| formula | space group | method | remark | K_0 [GPa] |
|---|---|---|---|---|
| GaAg3Eu | I4mm | PET-OMat-S (machine-learned potential) | doubtful: it relaxed to a cell whose proportions differ from the given one's by over 8% | 55 |